Calculated properties

r2SCAN+U predicts that K2MnV2O7 (P-421m) has an avg. Bader vol. (K) of 20.2 Å^3, an avg. Bader vol. (Mn) of 12.8 Å^3, an avg. Bader vol. (V) of 7.7 Å^3 and an avg. Bader vol. (O) of 18.8 Å^3.

r2SCAN meta-GGA predicts that YAg6Ga2 (P4/mmm) has an avg. Bader vol. (Y) of 17.1 Å^3, an avg. Bader vol. (Ag) of 18.6 Å^3 and an avg. Bader vol. (Ga) of 19.1 Å^3.

r2SCAN meta-GGA predicts that La2NiSi3 (P6/mmm) has an avg. Bader vol. (La) of 22.2 Å^3, an avg. Bader vol. (Ni) of 18.0 Å^3 and an avg. Bader vol. (Si) of 21.3 Å^3.

r2SCAN meta-GGA predicts that Rb3ZnH5 (I4/mcm) has an avg. Bader vol. (Rb) of 29.1 Å^3, an avg. Bader vol. (Zn) of 17.4 Å^3 and an avg. Bader vol. (H) of 14.7 Å^3.

r2SCAN+rVV10 gives CdBeTe2 (Pmn21) an avg. Bader vol. (Cd) of 23.4 Å^3, an avg. Bader vol. (Be) of 3.2 Å^3 and an avg. Bader vol. (Te) of 42.4 Å^3.

r2SCAN meta-GGA predicts that Pd2MnAl (P4/mmm) has an avg. Bader vol. (Pd) of 20.0 Å^3, an avg. Bader vol. (Mn) of 12.0 Å^3 and an avg. Bader vol. (Al) of 6.0 Å^3.

r2SCAN meta-GGA gives HfTi2Mo (P4/mmm) an avg. Bader vol. (Hf) of 23.0 Å^3, an avg. Bader vol. (Ti) of 12.6 Å^3 and an avg. Bader vol. (Mo) of 23.0 Å^3.

r2SCAN meta-GGA gives Lu6Co30P19 (P-6) an avg. Bader vol. (Lu) of 12.4 Å^3, an avg. Bader vol. (Co) of 10.3 Å^3 and an avg. Bader vol. (P) of 13.7 Å^3.

r2SCAN meta-GGA gives Nb2SbO6 (C2/c) an avg. Bader vol. (Nb) of 9.7 Å^3, an avg. Bader vol. (Sb) of 19.0 Å^3 and an avg. Bader vol. (O) of 13.0 Å^3.

r2SCAN meta-GGA predicts that Mg3Pd2In4 (C2/m) has an avg. Bader vol. (Mg) of 8.1 Å^3, an avg. Bader vol. (Pd) of 26.6 Å^3 and an avg. Bader vol. (In) of 28.3 Å^3.

r2SCAN+U predicts that BaMgVF7 (P21/c) has an avg. Bader vol. (Ba) of 23.4 Å^3, an avg. Bader vol. (Mg) of 4.5 Å^3, an avg. Bader vol. (V) of 7.8 Å^3 and an avg. Bader vol. (F) of 13.6 Å^3.

r2SCAN+rVV10 gives GeB2O5 (P1) an avg. Bader vol. (Ge) of 7.8 Å^3, an avg. Bader vol. (B) of 1.5 Å^3 and an avg. Bader vol. (O) of 17.0 Å^3.